Computed values

γ-AgI (100)/monoclinic Ag2SiS3 (001) heterojunction | r²SCAN+rVV10 with HSE06 band edges | valence offset (film less substrate): 0.486 eV | conduction offset (film less substrate): 0.254 eV
cubic Ir (111)/tetragonal ZrO2 (101) interface | r²SCAN+rVV10 with HSE06 band edges (remark: this method failed a lab check: a barrier's change between two metals on one substrate) | electron barrier: 2.47 eV | hole barrier: 3.23 eV
bcc Mo (110) on orthorhombic AlGaN2 (010) [wurtzite (10-10)], coincidence cell 3 | r²SCAN+rVV10 | shortest distance across: 2.06 Å | interface dipole: 0.266 eV
hexagonal MoC (11-20) on hexagonal AlN (11-20) | r²SCAN+rVV10 (remark: this method failed a lab check: work of separation) | work of separation: 2.23 J/m²
CdIn3GeN5 (C222_1) | r²SCAN | electronic permittivity by r2SCAN: 8.55
cubic NaCl (100) on orthorhombic Zn2SnO4 (001) [spinel (100)] | r²SCAN+rVV10 | work of separation: 0.603 J/m² | shortest distance across: 2.41 Å | interface dipole: -0.142 eV
Pt(001) on SiO2(0001) (quartz structure) | r²SCAN+rVV10 | spacing: 3.00 Å
orthorhombic CaSO4 (001)/orthorhombic MgTe2O5 (010) heterojunction, coincidence cell 2 | r²SCAN+rVV10 with HSE06 band edges | valence offset (film less substrate): -1.77 eV | conduction offset (film less substrate): 3.18 eV
interface of Ga0.3125Al0.6875N with AlN, (10−10) orientation, at the in-plane lattice constant of Al0.375Ga0.625N | HSE06 + spin-orbit coupling | electron barrier from the first layer into the second: 0.459 eV | calculated first layer's gap: 4.55 eV | calculated second layer's gap: 5.37 eV
LiPt2AlO6 (R3) | r²SCAN | net magnetic moment: 0.00 μB/atom
TaMoC2 (P4/mmm) | r²SCAN | density: 11.62 g/cm³ | cohesive energy: 7.46 eV/atom | states at Fermi level: 0.444 per eV per atom
α2-Ti3Al (10-10)/cubic BAs (110) interface | r²SCAN+rVV10 with HSE06 band edges (remark: this method failed a lab check: a barrier's change between two metals on one substrate) | electron barrier: 0.875 eV | hole barrier: 0.879 eV
Cr3Ge on SiGe(110) | r²SCAN | interface energy: 1.54 J/m²
cubic TiW (100) [bcc (100)] on cubic BAs (100), coincidence cell 2 | r²SCAN+rVV10 (remark: this method failed a lab check: work of separation) | work of separation: 3.74 J/m²
fcc Pd (111) on orthorhombic Pd3B (010) | r²SCAN+rVV10 | work of separation: 2.98 J/m² | shortest distance across: 2.61 Å | contact potential: 0.932 eV
Zr3P (Pnma), (121) surface plane | r²SCAN | work function: 3.73 eV
trigonal MgCl2 (0001)/InSe (0001) (P6_3/mmc) heterojunction | r²SCAN+rVV10 with HSE06 band edges | valence offset (film less substrate): -3.25 eV | conduction offset (film less substrate): 2.63 eV
rutile RuO2 (100) on orthorhombic AlGaN2 (100) [wurtzite (11-20)] | r²SCAN+rVV10 | shortest distance across: 1.48 Å | interface dipole: 0.758 eV
R-3c LaAlO3(11-20) on I-42d CuGaS2(110) | r²SCAN+rVV10 with HSE06 band edges | valence offset (film less substrate): -2.76 eV | conduction offset (film less substrate): 0.302 eV
cubic BaF2 (111) on orthorhombic Rb2S3 (110) | r²SCAN+rVV10 | work of separation: 0.236 J/m² | shortest distance across: 2.69 Å | interface dipole: 0.205 eV
tetragonal SnO2 (101)/rhombohedral Ba3W2O9 (11-20) heterojunction | r²SCAN+rVV10 with HSE06 band edges | valence offset (film less substrate): -0.447 eV | conduction offset (film less substrate): -2.52 eV
Ta5N8F (C2/m) | r²SCAN | volume: 13.2 Å³/atom
hexagonal Mg (10-10) on trigonal ZrTe2 (0001) | r²SCAN+rVV10 | work of separation: 0.779 J/m² | shortest distance across: 2.77 Å | contact potential: -1.29 eV
Fm-3m Cu(100) on Pm-3m KMgF3(100) | r²SCAN+rVV10 | shortest distance across: 2.60 Å | interface dipole: 0.832 eV
P42/mnm SnO2(100) on Pm-3m LaAlO3(110) | r²SCAN+rVV10 with HSE06 band edges | valence offset (film less substrate): -0.0978 eV | conduction offset (film less substrate): -2.11 eV
hcp Os (10-10)/tetragonal SnO (001) interface | r²SCAN+rVV10 with HSE06 band edges (remark: this method failed a lab check: a barrier's change between two metals on one substrate) | electron barrier: 0.149 eV | hole barrier: 0.0927 eV
Mg2Zn2InNS4 (Pca21) | r²SCAN | volume: 19.7 Å³/atom
F-43m InSb(110) on Pnma PbBr2(101), fit 2 | r²SCAN+rVV10 | work of separation: 0.498 J/m² | shortest distance across: 2.85 Å | interface dipole: 0.0555 eV
La2Th2O7 (R-3m), partner: Al(001) | r²SCAN | work of adhesion to Al(001) by r2SCAN: 0.76 J/m² | wetting ratio with Al(001) by r2SCAN: 0.35 | energy of the interface with Al(001) by r2SCAN: 1.16 J/m²
1L-MoS2/1L-PtSTe | HSE06 with r²SCAN's spin-orbit shift | calculated lower sheet's gap: 1.23 eV | calculated upper sheet's gap: 2.07 eV
Im-3m Fe(110) on P42/mnm ZnF2(100), fit 2 | r²SCAN+rVV10 with HSE06 band edges (remark: this method failed a lab check: a barrier's change between two metals on one substrate) | electron barrier: 1.50 eV | hole barrier: 4.65 eV
I41/amd MoB(001) on Fm-3m SnF3(100) | r²SCAN+rVV10 with HSE06 band edges (remark: this method failed a lab check: a barrier's change between two metals on one substrate) | electron barrier: 0.720 eV | hole barrier: 3.25 eV